Calculated properties

[r2SCAN+rVV10] 8-cation-layer (11-20) free-standing slab of La2O3 in the hexagonal P-3m1 phase, top and bottom surfaces each with 2 HF added per 41 Å², Miller indices of the 3.9 × 3.9 × 6.1 Å cell (remark: not checked against measurements): interlayer relaxation between cation layers 1 and 2 relative to the bulk (numbered from the surface, averaged over both faces) = 1.6 %, interlayer relaxation between cation layers 2 and 3 relative to the bulk (numbered from the surface, averaged over both faces) = 0.2 %, interlayer relaxation between cation layers 3 and 4 relative to the bulk (numbered from the surface, averaged over both faces) = 0.5 %, interlayer relaxation between cation layers 4 and 5 relative to the bulk (numbered from the surface, averaged over both faces) = -0.6 %
[r2SCAN+rVV10] a free-standing (110) film of 4 cation layers cut from rutile (P42/mnm) GeO2, 2×1 cell, with 2 NH3 taken up on each face per 36 Å² cell (remark: not checked against measurements): interlayer relaxation between cation layers 1 and 2 relative to the bulk (numbered from the surface, averaged over both faces) = 0.1 %, interlayer relaxation between cation layers 2 and 3 relative to the bulk (numbered from the surface, averaged over both faces) = -0.1 %
[r2SCAN+rVV10] free-standing (001) slab of tetragonal (P42/nmc) ZrO2 with 6 cation layers, hkl for a 3.6 × 3.6 × 5.2 Å cell, adsorbate-free, in-plane cell optimized, areas quoted as cleaved (remark: this method missed its lab check; the film left that phase as it relaxed, and what it became depends on the search): interlayer relaxation between cation layers 1 and 2 relative to the bulk (numbered from the surface, averaged over both faces) = -6.1 %, interlayer relaxation between cation layers 2 and 3 relative to the bulk (numbered from the surface, averaged over both faces) = 10.0 %, interlayer relaxation between cation layers 3 and 4 relative to the bulk (numbered from the surface, averaged over both faces) = -6.7 %